Simulation summary

Calculations on orthorhombic ZrTiSi₄ (F222) with optB88-vdW yield an electronic density of states near the Fermi level (within about 0.4 eV) of 0.375 states/eV per atom. Calculations on a C_N center (site 4 of 5) in trigonal Ta₂CrV₂N₅ (P3m1) (20% C doping) with DFT (PBEsol) yield an electronic density of states near the Fermi level (within about 0.4 eV) of 0.418 states/eV per atom. Calculations on a Zn_In center in hexagonal Ti₂InN (P6₃/mmc) (1 of 8 replaced) with DFT-LDA yield an electronic density of states near the Fermi level (within about 0.4 eV) of 0.497 states/eV per atom. With optB86b-vdW, we obtain for a Va_Ti (q = 0) center in CsCl-type TiRu (32-atom host supercell) an electronic density of states near the Fermi level (within about 0.4 eV) of 0.386 states/eV per atom. Calculations on MoGeSi (I4mm) with DFT (PBE) yield an electronic density of states near the Fermi level (within about 0.4 eV) of 0.175 states/eV per atom. Calculations on monoclinic Ti₂TaPd₃Si₂Ge (Pm) with LAK yield an electronic density of states near the Fermi level (within about 0.4 eV) of 0.511 states/eV per atom. With DFT (PBE), we obtain for rhombohedral InGaBi₂ (R3̄m) an electronic density of states near the Fermi level (within about 0.4 eV) of 0.584 states/eV per atom. With RPBE, we obtain for trigonal HfTaNb₂N₄ (P3m1) an electronic density of states near the Fermi level (within about 0.4 eV) of 0.239 states/eV per atom. With GFN1-xTB (tight binding), we obtain for a Va_Ge (q = 0) center (next to 4 Si) in trigonal Si₄Ge₃Sn (P3m1) (32-atom host supercell) an electronic density of states near the Fermi level (within about 0.4 eV) of 0.268 states/eV per atom. With DFT (r2SCAN), we obtain for a Pb_Ta center in rhombohedral Ti₂VTa₂C₅ (R3̄m) (25% Pb doping) an electronic density of states near the Fermi level (within about 0.4 eV) of 0.293 states/eV per atom. Calculations on rhombohedral VTiCN (R3m) with AM05 yield an electronic density of states near the Fermi level (within about 0.4 eV) of 0.431 states/eV per atom. Calculations on orthorhombic Pt₁₀AuAlP₂ (Pmmm) with DFT (PBE) (remark: doubtful) yield an electronic density of states near the Fermi level (within about 0.4 eV) of 0.464 states/eV per atom. Calculations on Ta substituting for W in W2B (I4/mcm) (1 in 16) with rev-vdW-DF2 yield an electronic density of states near the Fermi level (within about 0.4 eV) of 0.532 states/eV per atom. With DFT (PBE), we obtain for an Al_Si center (site 1 of 2) in trigonal TiSi₂TaC₄ (P3m1) (12.5% Al doping) (remark: doubtful) an electronic density of states near the Fermi level (within about 0.4 eV) of 0.221 states/eV per atom. Calculations on As substituting for Te in a sheet of TiPtSe3Te (25% As) with DFT (PBEsol) yield an electronic density of states near the Fermi level (within about 0.4 eV) of 0.226 states/eV per atom. With DFT (PBEsol), we obtain for monoclinic FeCo₂NiB₂ (Cm) an electronic density of states near the Fermi level (within about 0.4 eV) of 1.020 states/eV per atom, a spin polarisation of the electronic states near the Fermi level of -42.05 % and a largest local magnetic moment (spin contribution) of 1.811 μB. With DFT (r2SCAN), we obtain for a S_N center in delta-TiN (1 of 16 replaced) an electronic density of states near the Fermi level (within about 0.4 eV) of 0.416 states/eV per atom. Calculations on Fe substituting for Co in CoNiSi4 (Pmmn) (1 in 4) with revPBE yield an electronic density of states near the Fermi level (within about 0.4 eV) of 0.248 states/eV per atom. With r2SCAN+SOC, we obtain for hexagonal Re₂C (P6₃/mmc) an electronic density of states near the Fermi level (within about 0.4 eV) of 0.250 states/eV per atom. With DFT-LDA, we obtain for Ga substituting for Zn in NaZnSb (P4/nmm) (1 in 8) an electronic density of states near the Fermi level (within about 0.4 eV) of 0.117 states/eV per atom. Calculations on a Pb_Sb center in rhombohedral Sb (1 of 32 replaced) with LAK (remark: doubtful) yield an electronic density of states near the Fermi level (within about 0.4 eV) of 0.187 states/eV per atom. Calculations on cubic SrCa₃ (Pm3̄m) with DFT (PBE) yield an electronic density of states near the Fermi level (within about 0.4 eV) of 1.221 states/eV per atom, a direction-averaged Drude plasma frequency of 3.325 eV, a mean ρ0 × λ over crystal directions of 14.04 10⁻¹⁶ Ω m² and a ΔH_mix from the Fm3̄m end members Ca and Sr of 13.95 meV per atom. With WC, we obtain for Cl substituting for O (site 3 of 3) in TiV3O8 (Cmmm) (1 in 16) an electronic density of states near the Fermi level (within about 0.4 eV) of 0.368 states/eV per atom, a spin polarisation of the electronic states near the Fermi level of 90.65 %, a total spin moment ms of the cell of 7 μB and a largest local magnetic moment (spin contribution) of 1.204 μB. With r2SCAN+SOC, we obtain for a Ba_Y center in NaCl-type YP (1 of 16 replaced) an electronic density of states near the Fermi level (within about 0.4 eV) of 0.139 states/eV per atom. With DFT (PBE), we obtain for rhombohedral TaNb₅N₆ (R32) an electronic density of states near the Fermi level (within about 0.4 eV) of 0.116 states/eV per atom. With DFT-LDA, we obtain for rhombohedral WSiC₂ (R3m) an electronic density of states near the Fermi level (within about 0.4 eV) of 0.403 states/eV per atom. With DFT (PBE), we obtain for the hexagonal SrPtAs(112̄0) surface (P6₃/mmc) (8.6 Å thick film) an electronic density of states near the Fermi level (within about 0.4 eV) of 0.693 states/eV per atom. Calculations on S substituting for N in In3NPAs (P3m1) (1 in 4) with rSCAN yield an electronic density of states near the Fermi level (within about 0.4 eV) of 0.084 states/eV per atom. Calculations on NiAs-type MnSb (P6₃/mmc) with PW91 yield an electronic density of states near the Fermi level (within about 0.4 eV) of 0.681 states/eV per atom, a spin polarisation of the electronic states near the Fermi level of -16.86 % and a largest local magnetic moment (spin contribution) of 3.140 μB. Experiment gives MnSb (P63/mmc) an ordered moment of 3.3 μB (NiAs type, powder, for Mn, 293 K, magnetic form factor extrapolated to zero scattering vector, neutron diffraction). With DFT-LDA, we obtain for monoclinic Sn₂Si₄C₃Ge₃ (Cm) an electronic density of states near the Fermi level (within about 0.4 eV) of 0.153 states/eV per atom. Calculations on monoclinic Mg₂Y₃Lu (C2) with DFT (PBE) yield an electronic density of states near the Fermi level (within about 0.4 eV) of 1.313 states/eV per atom and a mixing enthalpy with respect to R32 MgY₂ and R32 MgLu₂ of -5.440 meV per atom. With DFT (PBEsol), we obtain for a Sn_Hf center in δ-HfN (25% Sn doping) (remark: doubtful) an electronic density of states near the Fermi level (within about 0.4 eV) of 0.346 states/eV per atom.